Calculated properties

crystal & symmetry & case & method & remark & result \\
\hline
amorphous SiO$_2$ with 4.1 OH/nm² & - & reaction O-H* + O-SiH2(NHtBu)* → (O)2SiH2* + tBuNH2 (later ligand exchange; following O-H* + SiH2(NHtBu)2 → O-SiH2(NHtBu)* + tBuNH2; the grafted Si is bonded to one O of the surface), lateral cell area of 1.45 nm² & HSE06-D3(BJ)//r²SCAN+rVV10 & r2SCAN+rVV10 missed its lab check on barriers; may be largely strain; one patch of a glass that a learned potential made; the path ends above the lowest product, and the step's own rise may be far lower & overall activation energy, largest rise from any state to a later one, with desorption included 0.92 eV \\
pristine Cu(111) & - & C atom (in a molecule with no bond to the surface; bonded to H, N and C; one of 2 alike) of intact adsorbed pyrrole, at a coverage of 1.14/nm² & PBEsol ΔSCF on r²SCAN+rVV10 geometries & its lab check passed, but had no case like this; a charge-transfer final state, so the main line may lie higher & C 1s binding energy (referenced to the Fermi level, calibrated to one measured line) 285.32 eV \\
wurtzite GaN & P63mc & Zn on Ga's site next to a vacancy of N, net spin 0 μB at charge +2 and 1 μB at charge +1 & DD-r²SCAN & one charge is never the lowest (negative U); such barriers missed their lab check, and real ones can be far lower & ΔE$_b$ for e⁻ capture (Marcus), initial charge state +2 0.64 eV; classical hole-capture energy barrier from the crossing of the configuration-coordinate curves, initial charge +1 0.03 eV; non-radiative hole-capture barrier by Marcus theory, starting from charge state +1 0.02 eV \\
amorphous In-Ga-Zn oxide (In:Ga:Zn = 2:1:2) & - & O atom (bonded to 2 In and 2 Zn; 3.15 Å from the defect) at an O vacancy with one H 2.1 Å away (charge -1; as H on metal; the missing O was bonded to 3 In and 1 Zn; the metals nearest to the vacant site are Zn at 1.7 Å, In at 1.7 Å, In at 2.1 Å, In at 2.6 Å and Zn at 3.6 Å) & HSE06 on r²SCAN geometries & such values missed their lab check; a learned potential made the glass; it may ionize in a larger cell; metals trap two of the electrons, and in HSE06 such forms are almost never as stable as charge +1 & electric quadrupole coupling constant C_Q of the O-17 nucleus -2.19 MHz \\
oxygen vacancy with incorporated hydrogen near the interface between amorphous HfO$_2$ and the amorphous SiO$_2$ beneath it & - & 1.5 Å into the a-SiO$_2$ from interface 1 & HISS & one site in one model; a metastable level in HSE06; the defect moves or rebonds away from this site; includes a wider rearrangement of the stack; the same calculation in HSE06 missed its lab check & E$_t$ − E$_v$ (0/-1), a-HfO$_2$ 4.08 eV \\
surface reaction HCOOH_ads → HCO_ads + OH_ads on Mo(321) with a F precoverage of 10.8 × 10¹⁴ atoms/cm² & - & lateral cell area: 1.11 nm² & harmonic transition-state theory on RPBE//rev-vdW-DF2 & the layer rearranges into a higher form than its reference, and a lower one may exist & log10 of the reverse rate coefficient in s⁻¹ per surface site at 300 °C, for unit coverages of the reacting species 0.2 \\
m-zirconium dioxide & - & Y substituting for Zr next to N substituting for O (YZr–NO), charge -1, spin 1/2, on the O site with 4 Zr at a mean 2.21 Å, about C1 symmetry, nucleus: Zr with 6 O at 2.07 to 2.25 Å and 1 N at 2.25 Å, 2.25 Å from the atom with the most spin & HSE06 & this charge is never the stable one; the isotropic part is numerically unsure by about 3 MHz; the isotropic part lacks core polarization & isotropic hyperfine parameter a for zirconium-91 10.5 MHz \\
MoP & P-6m2 & Ti migration by the vacancy mechanism, on Mo's site, paired with a vacancy of Mo & optB86b-vdW on r²SCAN geometries & the same calculation in r2SCAN missed its lab check; a structure wasn't relaxed in its final electronic state; a saddle isn't fully relaxed & extrinsic diffusion activation energy (fixed vacancy concentration) 3.96 eV \\
diamond (carbon) & - & substitutional Sn dopant next to a substitutional N dopant (SnC–NC), charge 0, spin 1/2, about Cs symmetry, nucleus: C with 3 C at 1.49 to 1.50 Å, with the most spin & DD-PBE0 on HSE06 geometries & - & ¹³C isotropic hyperfine parameter a$_{iso}$ 162 MHz; anisotropic ¹³C HFC A$_{aniso}$ (A∥ = A$_{iso}$ + 2A_aniso) 65.0 MHz; Voronoi spin population of the atom 0.546 electrons \\
β-Si$_3$N$_4$(0001) with 6.0 NH$_2$/nm² and 6.0 NH/nm² & - & band of the C-C stretch of CH2 bonded to C and Si (mixed with the rock of CH3 bonded to C; the higher in wavenumber of 2 such; one mode per cell) at the reacting site after the step N-H* + Si(nPr)(OMe)3 → N-Si(nPr)(OMe)2* + MeOH, A$_{cell}$ = 1.5 nm² & r²SCAN+rVV10 & not checked against measurements; the product may have lower forms & infrared band strength per cell for out-of-plane polarisation 8.4 km/mol \\
MoSi2 & I4/mmm & interstitial S, under 1 bar of S2, if no compound forms & RPBE on rescaled r²SCAN geometries & not checked against measurements & log₁₀ c$_{eq}$ (dissolved S atoms per host atom, T = 100 °C) -83.5; log₁₀ c$_{eq}$ (dissolved S atoms per host atom, T = 400 °C) -48.4; log₁₀ c$_{eq}$ (dissolved S atoms per host atom, T = 800 °C) -32.1 \\
SiHF$_3$* dissociation to SiF$_3$* + H* on the CoSi$_2$(110) surface exposing both Co and Si & - & - & RPBE//rev-vdW-DF2 & it probably has a faster way to split & reaction barrier measured from the adsorbed reactant 0.72 eV; E$_{TS}$ relative to the gas-phase reactant 0.79 eV \\